Crystal & Symmetry & Theory & Remark & Result \\
\hline
FeCoPtNi & Pmmm, #47 & LDA & - & mean density of states in a window of roughly ±0.2 eV centred on E_F 0.777 states/eV per atom; mean Fermi speed 3.557 10⁵ m/s; spin polarisation in the vicinity of the Fermi level -28.72 %; largest local spin magnetic moment μ_spin 2.734 μ_B \\
ordered Ga3.5Al0.5NSb3 & R3m, #160 & MACE-MPA-0 (machine-learned potential) & without LO-TO splitting & ω_max(Γ) 529 cm^-1 \\
Mn2BiAs & P-6m2, #187 & PBEsol & - & mean density of states in a window of roughly ±0.2 eV centred on E_F 0.547 states/eV per atom; mean Fermi speed 3.989 10⁵ m/s; spin polarisation in the vicinity of the Fermi level 8.34 %; largest local spin magnetic moment μ_spin 2.893 μ_B \\
RbLiSO & P3m1 & PBE & - & volume per atom 23 Å3/atom \\